* freestanding (111)-oriented ZrO2 thin film 5 cation layers thick, cut from the ferroelectric orthorhombic Pca2_1 phase, polar axis: c, cell: 1x2 (92 Å²), adsorbates: OH⁻ (positive face) and H⁺ (negative face), pairs per cell: 3: LDA on r2SCAN+rVV10 geometries (remark: not checked against measurements; includes the effect of the field from its faces' net charge) surface excess energy per unit area relative to the parent crystal and gaseous H2O at 0 K, averaged over both sides 0.957 J/m^2, energy above the monoclinic bulk (space group P21/c), with H2O referenced to the free molecule at 0 K 313.5 meV per cation, energy of reaction of the pristine film with H2O, per charge pair formed on its faces (negative if exothermic) -2.195 eV